1. KO<sub>3</sub> (I4/mcm), temperature: 80: Boltzmann equation in r²SCAN+U average phonon linewidth-to-frequency ratio at 80 K from the Boltzmann transport equation with r2SCAN+U 10.84 %